Crystal, Case, Theory, Remark, Result
reaction Ru(dmpd)2* → Ru(dmpd)* + dmpd* on Ru(0001) precovered with 7.5 O per nm², "1.59 nm² cell, dmpd: 2,4-dimethylpentadienyl", RPBE//rev-vdW-DF2, "the barrier may be far too high, as the path may not begin at the reactant's lowest pose; any barrier to entering the layer is left out; DFT didn't follow the whole path; the saddle is mainly another motion than the bond's breaking", energy of the transition state relative to the gas-phase reactant 2.78 eV
the reaction MoCp(CO)2(NO)* → MoCp(CO)2* + NO* on Mo(110) precovered with 6.8 O per nm², 1.75 nm² cell, optB88-vdW//rev-vdW-DF2, "the same calculation in rev-vdW-DF2 missed its lab check on clean surfaces' barriers; only an estimate, as no saddle converged", "energy of the transition state relative to the gas-phase reactant -4.16 eV; energy of the transition state less that on the clean surface, both relative to the gas 1.26 eV"
the reaction IrCp(CO)2* → Ir(cyclo[CCHCHCHCH])(CO)2* + H* on Ir(111) precovered with 1.2 (Cp) per nm², 1.61 nm² cell, optB88-vdW//rev-vdW-DF2, the same calculation in rev-vdW-DF2 missed its lab check on clean surfaces' barriers, "energy of the transition state relative to the gas-phase reactant -2.43 eV; energy of the transition state less that on the clean surface, both relative to the gas 0.21 eV"
step Rh(acac)3* → Rh(CH₃C(O)CHC(CH₂)O)(acac)2* + H* on the (211) face of rhodium precovered by 5.6 Al atoms per nm², "1.78 nm² cell, acac: acetylacetonate", RPBE//rev-vdW-DF2, -, "energy of the transition state relative to the gas-phase reactant 0.76 eV; energy of the transition state less that on the clean surface, both relative to the gas -0.58 eV"
reaction Al(CH3)3* → Al(CH3)2* + CH3* on Al-terminated θ-CuAl2(001) precovered with 3.8 (Cp) per nm², lateral cell area: 1.83 nm², optB88-vdW//rev-vdW-DF2, "the same calculation in rev-vdW-DF2 missed its lab check on clean surfaces' barriers; the barrier may be far too high, as the path may not begin at the reactant's lowest pose; the surface itself rearranges; the layer rearranges into a higher form than its reference, and a lower one may exist; the search may have missed a lower arrangement of the layer", energy of the transition state relative to the gas-phase reactant 0.68 eV
the reaction AlH(CH3)2* → AlH(CH3)* + CH3* on Al/Ni-terminated NiAl(110) precovered with 3.7 (Cp) per nm², 1.64 nm² cell, RPBE//rev-vdW-DF2, "the barrier may be far too high, as the path may not begin at the reactant's lowest pose; any barrier to entering the layer is left out", energy of the transition state relative to the gas-phase reactant 0.76 eV